Computed values

Compound, Case, Method, Zr 4d share of the orbital emptied by vertical ionization [%], Zr 5s share of the orbital emptied by vertical ionization [%], Share of the orbital emptied by vertical ionization that lies outside the free atoms' occupied shells [%], Root-mean-square radius of the orbital emptied by vertical ionization [Å]
gaseous ZrF2Cl, name: chlorodifluorozirconium, ωB97M-V//ωB97X-D3(BJ), 65, 29, 4, 1.5